Simulation summary

At the r²SCAN level, the (210) surface of ordered BaZr₀.₈₇₅Ti₀.₁₂₅O₃ in Pm3̄m, cubic shows a γ_surf of 1.4 J m⁻².

At the r²SCAN level, the (310) surface of Ni₄BeSi in C2/m, monoclinic (spin polarisation off) shows a γ_surf of 2.0 J m⁻².